Simulation summary

| Crystal | System | Theory | Remark | Solute binding energy relative to a substitutional site in bulk Al3Sc, negative if bound [eV] |
|---|---|---|---|---|
| P substituting for Al at the coincidence interface of Al3Sc(111) with two sheets of graphene | substituting on the most compressed Al site, one solute atom per 0.87 nm², matched at 3:16 surface cells, rotated by 30°, graphene strained by 1.8% and 1.8% | r²SCAN+rVV10 | not checked against measurements; an idealized interface, with no sites tried inside the graphene | -0.71 |